Q: What does r2SCAN give for MgNb2O4 in Pbcn (remark: without LO-TO splitting)?
A: The top zone-centre optical mode is 724 1/cm.

Task: estimate the r2SCAN result for the (01-12) surface plane of O6Pb2SbSc in R3.
Answer: surface formation energy 1.01 J/m^2

Q: What does r2SCAN+U give for Mg3NiO4 in R-3m (temperature: 300)?
A: The four-phonon scattering fraction for heat-carrying modes at 300 K from the Boltzmann transport equation with r2SCAN+U is 6.8 %, the phonon mean free path at 50% cumulative lattice thermal conductivity at 300 K (BTE, r2SCAN+U) is 27.5 nm and the gain in phonon thermal conductivity at 300 K with a single isotope per element (r2SCAN with a Hubbard U) is 7.4 %.

Q: What does r2SCAN give for Ba2InPaS6 in P21/c?
A: The high-frequency dielectric constant is 6.38, the wavenumber of the softest optical phonon is 49 1/cm, the highest phonon frequency at Γ with the non-analytical term correction is 387 1/cm, the refractive index for light polarised along the slowest principal axis is 2.53 and the average Born effective charge of In is 4.70 e.